amorphous SiO2 surface bearing 4.1 OH groups per nm², reaction O-H* + Ru(tmm)(CO)3 → O-Ru(CO)3(tmm·H)* (Ru(tmm)(CO)3 = tricarbonyl(trimethylenemethane)ruthenium) at a full inhibitor layer of butylphosphonic acid (bound by BuPO3H2 + OH* → PC4H10O3* + H2O; 3.4 per nm²), 1.45 nm² surface unit cell, gas-phase pressure of 10 Pa
functional: transition-state theory on r2SCAN+rVV10
remark: not checked against measurements; a structure isn't fully relaxed; from a constrained structure, not a true saddle; one patch of a glass that a learned potential made; the final products' energy is unknown; the slab has a lower form; with estimated vibrations
log10(net TOF / s⁻¹) at 150 °C, without competing reactions: -36.6
log10(net TOF / s⁻¹) at 250 °C, without competing reactions: -30.0
log10(net TOF / s⁻¹) at 350 °C, without competing reactions: -25.4

bare W(110), reaction [S]* + Mo(CO)6 → [S]Mo(CO)5* + CO at a full inhibitor layer of benzenethiol (bound by PhSH → C6H5* + S* + ½ H2; 2.0 per nm²), 1.48 nm² cell, gas at 10 Pa
functional: transition-state theory on rev-vdW-DF2//r2SCAN+rVV10
remark: not checked against measurements; from a constrained structure, not a true saddle; with estimated vibrations
log10(net TOF / s⁻¹) at 150 °C, without competing reactions: -0.8
log10(net TOF / s⁻¹) at 250 °C, without competing reactions: -1.8
log10(net TOF / s⁻¹) at 350 °C, without competing reactions: -1.2

amorphous Si3N4 surface with 4.3 NH2 nm⁻² and 4.3 NH nm⁻², reaction MoOF4 → MoOF3* + F* at a full inhibitor layer of acetic acid (bound by AcOH + NH2* → C2H3O2* + NH3; 4.3 per nm²), less one molecule per cell,, 1.16 nm² surface unit cell, gas-phase pressure of 10 Pa
functional: transition-state theory on rev-vdW-DF2//r2SCAN+rVV10
remark: not checked against measurements; from a constrained structure, not a true saddle; its edge-sharing tetrahedra may be unusually reactive; one patch of a glass that a learned potential made; other bonds change too; the product can fall back, so it assumes a further step that takes 1 s; the slab has a lower form; the true top may be higher; with estimated vibrations
log10(net TOF / s⁻¹) at 250 °C, without competing reactions: -1.4
log10(net TOF / s⁻¹) at 400 °C, without competing reactions: -3.9
log10(net TOF / s⁻¹) at 550 °C, without competing reactions: -5.5

amorphous HfO2 with 6.7 OH per nm², reaction MoF6 → MoF5* + F* (with one of the surface's O pulled off it and onto the Mo in the product's settled form), 1.19 nm² cell, gas at 10 Pa
functional: transition-state theory on optB88-vdW//r2SCAN+rVV10
remark: r2SCAN+rVV10 missed its lab check on sticking probabilities; a higher saddle may lie on the way; includes a rearrangement of the surface; one patch of a glass that a learned potential made; other bonds change too
log10(net TOF / s⁻¹) at 150 °C, without competing reactions: 4.2
log10(net TOF / s⁻¹) at 250 °C, without competing reactions: 4.2
log10(net TOF / s⁻¹) at 350 °C, without competing reactions: 4.2
log10(net TOF / s⁻¹) at 450 °C, without competing reactions: 4.1

Ru (0001), bare, reaction [C6H5N]H* + Ru(EtCp)(dmpd) → [C6H5N]Ru(EtCp)* + Hdmpd (Ru(EtCp)(dmpd) = (2,4-dimethylpentadienyl)(ethylcyclopentadienyl)ruthenium) at a full inhibitor layer of aniline (bound by aniline → C6H6N* + ½ H2; 1.9 per nm²), 1.57 nm² surface unit cell, gas-phase pressure of 10 Pa
functional: transition-state theory on r2SCAN+rVV10
remark: not checked against measurements; with estimated vibrations
log10(net TOF / s⁻¹) at 150 °C, without competing reactions: -11.7
log10(net TOF / s⁻¹) at 250 °C, without competing reactions: -9.7
log10(net TOF / s⁻¹) at 350 °C, without competing reactions: -8.3

amorphous Al2O3 surface bearing 7.2 OH groups per nm², reaction [C8H17S]* + Mo(CO)6 → [C8H17S]Mo(CO)5* + CO at a full inhibitor layer of 1-octanethiol (bound by OctSH + OH* → C8H17S* + H2O; 4.5 per nm²), less one molecule per cell,, 1.11 nm² surface unit cell, gas-phase pressure of 10 Pa
functional: transition-state theory on ωB97M-V//r2SCAN+rVV10
remark: not checked against measurements; an unconfirmed saddle; one patch of a glass that a learned potential made; the slab has a lower form; with estimated vibrations
log10(net TOF / s⁻¹) at 150 °C, without competing reactions: -27.8
log10(net TOF / s⁻¹) at 250 °C, without competing reactions: -22.6
log10(net TOF / s⁻¹) at 350 °C, without competing reactions: -19.0